Simulation summary

- BeMgGe2Sb4 (space group #82): DFT-PBEsol lowest zone-center optical phonon frequency (negative if imaginary) 47.31 cm⁻¹
- PtCuPd4Fe2 (space group #65), under 8 GPa: EAM (force field) lowest zone-center optical phonon frequency (negative if imaginary) 58.93 cm⁻¹